According to r²SCAN, CuMg(SeO3)2 (space group C2/m, monoclinic) (at a temperature of 300 K) has a median group velocity of heat-carrying phonons along the direction of lowest thermal conductivity of 1.4 km s⁻¹ and a median τ of heat-carrying phonons along the direction of lowest κ of 15 ps.
According to r²SCAN, CaBiO2Cl (space group P2_1/m, monoclinic) (at a temperature of 300 K) has a median group velocity of heat-carrying phonons along the direction of lowest thermal conductivity of 1.4 km s⁻¹ and a median τ of heat-carrying phonons along the direction of lowest κ of 26 ps.
At the r2SCAN+rVV10 level, Mg2Al2Se4S (space group P-3m1) (at 300 K) shows a median group velocity of heat-carrying phonons along the direction of lowest thermal conductivity of 1.3 km s⁻¹ and a median τ of heat-carrying phonons along the direction of lowest κ of 58 ps.
According to r²SCAN, Pt2GaCrO8 (space group Cmmm, orthorhombic) (at a temperature of 600 K) has a median group velocity of heat-carrying phonons along the direction of lowest thermal conductivity of 2.5 km s⁻¹ and a median τ of heat-carrying phonons along the direction of lowest κ of 8.0 ps.
At the r²SCAN level, sodium yttrium sulfide (NaYS2) (space group R-3m, rhombohedral) (at a temperature of 300 K) shows a median group velocity of heat-carrying phonons along the direction of highest thermal conductivity of 2.1 km s⁻¹ and a τ_median of heat carriers along the axis of largest κ of 6.0 ps.
According to r2SCAN+rVV10, 2H-molybdenum(IV) selenide (at a temperature of 600 K) has a median group velocity of heat-carrying phonons along the direction of highest thermal conductivity of 2.5 km s⁻¹ and a τ_median of heat carriers along the axis of largest κ of 14 ps.
At the r2SCAN+rVV10 level, YBiOS2 (space group P4/nmm) (at 600 K) shows a median group velocity of heat-carrying phonons along the direction of lowest thermal conductivity of 2.1 km s⁻¹ and a median τ of heat-carrying phonons along the direction of lowest κ of 19 ps.
According to r²SCAN, LiTaO2 (space group P6_3/mmc, hexagonal) (at a temperature of 600 K) has a median group velocity of heat-carrying phonons along the direction of lowest thermal conductivity of 3.4 km s⁻¹ and a median τ of heat-carrying phonons along the direction of lowest κ of 18 ps.
According to r²SCAN, SrCuScSe2S (space group Cmcm) (at 300 K) has a median group velocity of heat-carrying phonons along the direction of highest thermal conductivity of 1.8 km s⁻¹ and a τ_median of heat carriers along the axis of largest κ of 7.0 ps.
At the r2SCAN+rVV10 level, NbSe2Br2 (space group C2/m) (at 600 K) shows a median group velocity of heat-carrying phonons along the direction of highest thermal conductivity of 2.1 km s⁻¹ and a τ_median of heat carriers along the axis of largest κ of 8.7 ps.
According to r2SCAN+rVV10, WTeSe (space group P-3m1, trigonal) (at a temperature of 600 K) has a median group velocity of heat-carrying phonons along the direction of lowest thermal conductivity of 1.3 km s⁻¹ and a median τ of heat-carrying phonons along the direction of lowest κ of 98 ps.
According to r²SCAN, Sr4MgSi2N6 (space group Fddd, orthorhombic) (at a temperature of 600 K) has a median group velocity of heat-carrying phonons along the direction of highest thermal conductivity of 3.3 km s⁻¹ and a τ_median of heat carriers along the axis of largest κ of 0.50 ps.
According to r²SCAN, SrMg2WN4 (space group Pmn2_1, orthorhombic) (at a temperature of 300 K) has a median group velocity of heat-carrying phonons along the direction of highest thermal conductivity of 3.0 km s⁻¹ and a τ_median of heat carriers along the axis of largest κ of 29 ps.
At the r²SCAN level, AgPtF6 (space group P-1, triclinic) (at a temperature of 300 K) shows a median group velocity of heat-carrying phonons along the direction of lowest thermal conductivity of 1.3 km s⁻¹ and a median τ of heat-carrying phonons along the direction of lowest κ of 4.6 ps.
According to r²SCAN, CsUO3Cl (space group P2_1/m, monoclinic) (at a temperature of 300 K) has a median group velocity of heat-carrying phonons along the direction of highest thermal conductivity of 1.6 km s⁻¹ and a τ_median of heat carriers along the axis of largest κ of 1.6 ps.
According to r2SCAN+rVV10, lithium tellurite (Li2TeO3) (space group C2/c, monoclinic) (at a temperature of 300 K) has a median group velocity of heat-carrying phonons along the direction of lowest thermal conductivity of 1.3 km s⁻¹ and a median τ of heat-carrying phonons along the direction of lowest κ of 19 ps.
According to r²SCAN, Ca3Fe2N4 (space group Imm2, orthorhombic) (at a temperature of 300 K) has a median group velocity of heat-carrying phonons along the direction of lowest thermal conductivity of 2.0 km s⁻¹ and a median τ of heat-carrying phonons along the direction of lowest κ of 3.6 ps.
According to r2SCAN+rVV10, Mn2PtSe6 (space group C2/m) (at 600 K) has a median group velocity of heat-carrying phonons along the direction of highest thermal conductivity of 1.9 km s⁻¹ and a τ_median of heat carriers along the axis of largest κ of 13 ps.
According to r²SCAN, KTb2CuS4 (space group Cmcm, orthorhombic) (at a temperature of 300 K) has a median group velocity of heat-carrying phonons along the direction of lowest thermal conductivity of 1.7 km s⁻¹ and a median τ of heat-carrying phonons along the direction of lowest κ of 24 ps.
According to r²SCAN, AgVAsO6 (space group C2/c, monoclinic) (at a temperature of 600 K) has a median group velocity of heat-carrying phonons along the direction of lowest thermal conductivity of 1.6 km s⁻¹ and a median τ of heat-carrying phonons along the direction of lowest κ of 6.4 ps.
At the r2SCAN+rVV10 level, MnGeSe4 (space group P2/m) (at 300 K) shows a median group velocity of heat-carrying phonons along the direction of highest thermal conductivity of 2.1 km s⁻¹ and a τ_median of heat carriers along the axis of largest κ of 13 ps.
According to r²SCAN, KBiO2 (space group C2/c) (at 300 K) has a median group velocity of heat-carrying phonons along the direction of highest thermal conductivity of 1.6 km s⁻¹ and a τ_median of heat carriers along the axis of largest κ of 16 ps.
At the r²SCAN level, BT4 (BaTi4O9) (space group Pmmn, orthorhombic) (at a temperature of 300 K) shows a median group velocity of heat-carrying phonons along the direction of lowest thermal conductivity of 2.0 km s⁻¹ and a median τ of heat-carrying phonons along the direction of lowest κ of 1.7 ps.
According to r2SCAN+rVV10, ZnIn2TeS3 (space group P2/m) (at 600 K) has a median group velocity of heat-carrying phonons along the direction of highest thermal conductivity of 1.6 km s⁻¹ and a τ_median of heat carriers along the axis of largest κ of 13 ps.
At the r2SCAN+rVV10 level, AsTe (space group P-1, triclinic) (at a temperature of 300 K) shows a median group velocity of heat-carrying phonons along the direction of highest thermal conductivity of 1.2 km s⁻¹ and a τ_median of heat carriers along the axis of largest κ of 7.1 ps.
At the r2SCAN+U level, MgMnTeO6 (space group P-31c, trigonal) (at a temperature of 300 K) shows a median group velocity of heat-carrying phonons along the direction of lowest thermal conductivity of 2.3 km s⁻¹ and a median τ of heat-carrying phonons along the direction of lowest κ of 14 ps.
At the r²SCAN level, sodium indium double tungstate (NaInW2O8) (space group P2/c, monoclinic) (at a temperature of 600 K) shows a median group velocity of heat-carrying phonons along the direction of lowest thermal conductivity of 1.2 km s⁻¹ and a median τ of heat-carrying phonons along the direction of lowest κ of 4.6 ps.
At the r²SCAN level, SrGeOS (space group Pbcm, orthorhombic) (at a temperature of 600 K) shows a median group velocity of heat-carrying phonons along the direction of lowest thermal conductivity of 1.6 km s⁻¹ and a median τ of heat-carrying phonons along the direction of lowest κ of 11 ps.
At the r²SCAN level, RbEu(SO4)2 (space group C2/c, monoclinic) (at a temperature of 300 K) shows a median group velocity of heat-carrying phonons along the direction of lowest thermal conductivity of 1.2 km s⁻¹ and a median τ of heat-carrying phonons along the direction of lowest κ of 7.4 ps.
According to r2SCAN+rVV10, BaIn2Te2S2 (space group Cccm, orthorhombic) (at a temperature of 600 K) has a median group velocity of heat-carrying phonons along the direction of lowest thermal conductivity of 1.2 km s⁻¹ and a median τ of heat-carrying phonons along the direction of lowest κ of 7.7 ps.
At the r2SCAN+rVV10 level, Ba3BiN (space group P6_3/mmc, hexagonal) (at a temperature of 300 K) shows a median group velocity of heat-carrying phonons along the direction of highest thermal conductivity of 1.9 km s⁻¹ and a τ_median of heat carriers along the axis of largest κ of 5.1 ps.
According to r2SCAN+U, magnesium manganese orthosilicate (MgMnSiO4) (space group Pnma, orthorhombic) (at a temperature of 300 K) has a median group velocity of heat-carrying phonons along the direction of lowest thermal conductivity of 2.4 km s⁻¹ and a median τ of heat-carrying phonons along the direction of lowest κ of 8.3 ps.